Calculated properties

| Crystal | Space group | Case | Functional | LDA energy above the lower-energy polymorph in the trial report [meV/atom] |
|---|---|---|---|---|
| B2 AuLu | Pm-3m | compare: structure | LDA against the same structure | 12 |